Task: estimate the r²SCAN result for LaSbO4 (space group #15) (T = 300 K).
Answer: lattice thermal conductivity 7.2 W m-1 K-1, κL (isotopically pure) 7.2 W m-1 K-1, lattice thermal conductivity including grain-boundary scattering (100 nm grains) 4.7 W m-1 K-1, lattice thermal diffusivity (D_lat) 3.1 mm²/s, isochoric heat capacity per unit volume 2.31 MJ/(m³ K) and mode-heat-capacity-weighted average anharmonic linewidth as a percentage of frequency 1.7

Q: What does r2SCAN+U give for VP2O7 (space group #43)?
A: The net spin moment is 0.0 μ_B/atom.